Calculated properties

Within r2SCAN meta-GGA, Zr3Sc2N4 [C2/m, monoclinic] is found to have a G of 131 GPa and a Young's modulus of 322 GPa.